- Mn3ReN4 (I222): DFT (r2SCAN) (remark: the magnetic order is undecided) magnetic moment 0.00 Bohr magnetons per atom
- Ta2Ni8Cu2Zn5Al3 (P-6m2): DFT (r2SCAN) formation enthalpy -0.29 eV atom⁻¹
- B3O3N (Cm): DFT (r2SCAN) G-modulus 45 GPa, Young's modulus of elasticity 111 GPa
- Fe3CoNi4B4 (Aem2): DFT (r2SCAN) G-modulus 119 GPa, Young's modulus of elasticity 308 GPa
- PbZr2O2 (I4/mmm): isotropic Eliashberg theory in r2SCAN isotropic Eliashberg Tc (r2SCAN) 2.9 K
- CaAl2TaS6 (P2_1): DFT (r2SCAN) crystal density 3.45 g/cc, E_hull (compound itself excluded from the hull) 37 meV atom⁻¹, atomisation energy per atom 4.96 eV atom⁻¹
- Mg2InC (C2/m): DFT (r2SCAN) crystal density 4.13 g/cc, E_hull (compound itself excluded from the hull) 91 meV atom⁻¹, atomisation energy per atom 3.36 eV atom⁻¹, DOS at EF 0.23 per eV per atom
- Mn3Al2Sn5Si4 (P4/mmm): DFT (r2SCAN) mean atomic volume 18.0 Å^3/atom